Compound, Space group, Functional, Result
LiScO2, I4_1/amd, HSE06 hybrid DFT, calculated minimum direct band gap 5.78 eV
ZnIn2SnP4, I-42m, HSE06+D3, calculated minimum direct band gap 1.69 eV; calculated SOC-corrected band gap 1.66 eV; volumetric mass density 4.79 g/cm³; E_hull (compound itself excluded from the hull) 7 meV per atom